formula & space group & case & lab value & theory & remark & result \\
\hline
Ti2CuAl3 & P63/mmc & - & - & GGA-PBEsol & - & magnetic moment per atom 0.10 μB per atom \\
SnS$_2$ & R$\bar{3}$m, rhombohedral & - & SnS2 (CdI2 type, P-3m1): smallest direct gap = 2.88 eV (single crystal, forbidden direct transitions, optical absorption) & mTASK & - & computed minimum direct band gap 2.690 eV \\
Ga$_2$Zn$_2$YCa & P$\bar{3}$m1, trigonal & +2% biaxial strain in the (0001) plane & - & r²SCAN & - & a-axis lattice constant 4.485 Å; c-axis length 7.335 Å; density ρ 5.188 g/cm³; mean distance to the closest neighbouring atom 2.785 Å; shortest bond length from Y to its first coordination sphere 3.055 Å; longest Y bond length in the first coordination shell 3.058 Å \\
Ruddlesden–Popper V$_3$Sr$_4$O$_{10}$ & - & - & - & mBEEF & not the ground state; doubtful: it includes the strain energy of another functional's geometry & ΔE$_f$ -3.02 eV atom⁻¹ \\